Simulation summary

1. TaNbC2 (P-6m2), B substituting for C (next to 3 Nb and 2 Ta), 1 in 16: HISS (remark: doubtful) electronic density of states near the Fermi level (within about 0.4 eV) 0.295 states/eV per atom
2. HfTa2NbN4 (P3m1), neutral missing tantalum atom (site 2 of 2), 32-site supercell: DFT (PBEsol) electronic density of states near the Fermi level (within about 0.4 eV) 0.280 states/eV per atom
3. MgVRu2 (P4/mmm), neutral Ru vacancy, 32-atom cell: TASK electronic density of states near the Fermi level (within about 0.4 eV) 0.612 states/eV per atom
4. Cr6InSi (Pm-3), neutral missing silicon atom, 32-site supercell: SCAN electronic density of states near the Fermi level (within about 0.4 eV) 0.699 states/eV per atom
5. UFe8Al4 (I4/mmm), cobalt incorporated on the iron sublattice (site 2 of 2), 12.5% Co doping: rVV10 (remark: doubtful) electronic density of states near the Fermi level (within about 0.4 eV) 1.044 states/eV per atom, spin polarization ratio near the Fermi energy -14.29 %, maximum spin magnetic moment on a single atom 1.741 μB
6. HfZr2Zn3 (P4/mmm): r2SCAN-L electronic density of states near the Fermi level (within about 0.4 eV) 0.463 states/eV per atom
7. IrB (P-6m2), C substituting for B, 1 in 18: r2SCAN+SOC electronic density of states near the Fermi level (within about 0.4 eV) 0.314 states/eV per atom
8. Cu2I3 (Cc), zinc incorporated on the copper sublattice (site 2 of 2), on 1 of 12 sublattice sites: DFT (PBEsol) electronic density of states near the Fermi level (within about 0.4 eV) 0.715 states/eV per atom
9. TiAl2 (I41/amd), palladium incorporated on the aluminum sublattice (next to 8 Al and 4 Ti), 6.25% Pd doping: DFT (PBEsol) electronic density of states near the Fermi level (within about 0.4 eV) 0.486 states/eV per atom
10. Sc4IrCu2Zn (R-3m), neutral missing zinc atom, 32-site supercell: DFT-LDA electronic density of states near the Fermi level (within about 0.4 eV) 0.761 states/eV per atom
11. CaZnIn5 (P4/mmm), mercury incorporated on the zinc sublattice, on 1 of 4 sublattice sites: r2SCAN meta-GGA electronic density of states near the Fermi level (within about 0.4 eV) 0.388 states/eV per atom
12. W2Al5 (P4/mbm): r2SCAN meta-GGA electronic density of states near the Fermi level (within about 0.4 eV) 0.413 states/eV per atom
13. Zr6Cu2PN (C2/m): r2SCAN meta-GGA electronic density of states near the Fermi level (within about 0.4 eV) 0.670 states/eV per atom, E_mix (ref. Zr3CuN and Zr3CuP, both Cmcm) 12.72 meV per atom
14. YGeBi (Cmcm), neutral missing bismuth atom, 30-site supercell: DFT (PBEsol) (remark: doubtful) electronic density of states near the Fermi level (within about 0.4 eV) 0.374 states/eV per atom
15. Mg3Pt4Zn (I4/mmm): HSE06 hybrid DFT electronic density of states near the Fermi level (within about 0.4 eV) 0.202 states/eV per atom
16. MgHf4N5 (I4/m): MS-B86bl electronic density of states near the Fermi level (within about 0.4 eV) 0.198 states/eV per atom